DFT results

Q: What does DFT-PBEsol give for Y2Si2O7 (P21/m) (+2% biaxial strain in the (001) plane, other dimensions held)?
A: The average electron effective mass is 0.47 m_e.

Q: What does WC give for cubic sodium niobate (2 GPa) (remark: doubtful)?
A: The average electron effective mass is 0.39 m_e.

Q: What does SG4 give for BaCaHgP2 (Cmc21)?
A: The average electron effective mass is 0.18 m_e.

Q: What does optB88-vdW give for tetragonal Zn2GaPN4 (No. 82)?
A: The average electron effective mass is 0.28 m_e.

Task: estimate the DFT-r2SCAN result for tetragonal Sr3In2O6 (No. 139) (under biaxial strain of +1.5% in the (001) plane, other dimensions fixed).
Answer: average electron effective mass 0.32 m_e

Task: estimate the DFT-r2SCAN result for lapieite (CuNiSbS3) (ε_biax = -1% in the (001) plane).
Answer: average electron effective mass 0.57 m_e

Task: estimate the r²SCAN+D3(BJ) result for K2TlPO4 (Imm2) (-0.75% biaxial strain in the (001) plane) (remark: doubtful).
Answer: average electron effective mass 1.13 m_e

Task: estimate the r²SCAN+D3(BJ) result for rhombohedral C6H12N3OP (No. 160) (8 GPa).
Answer: average electron effective mass 0.93 m_e

Task: estimate the DFT-PBEsol result for monoclinic YGaN2 (No. 12).
Answer: average electron effective mass 0.42 m_e

Q: What does DFT-r2SCAN give for tetragonal CsMg2Cd2As3 (No. 115) (remark: doubtful)?
A: The average electron effective mass is 0.13 m_e.

Q: What does DFT-PBEsol give for GeSn3S7Se (R3m)?
A: The average electron effective mass is 0.44 m_e.

Task: estimate the GLLB-SC result for orthorhombic pentafluorophenylsilver (No. 63) (+2.25% [001]/[100] shear strain).
Answer: average electron effective mass 1.69 m_e